First-principles data

Q: What does hybrid DFT (HSE06) give for Y₄STe₅ in No. 12 (remark: doubtful)?
A: The theoretical E_g (direct) is 0.358 eV.

Q: What does DFT-LDA give for Ni₃C in No. 182 ((10-10) plane strained biaxially by +2.25%)?
A: The electronic density of states near the Fermi level (within about 0.2 eV) is 0.650 states/eV per atom.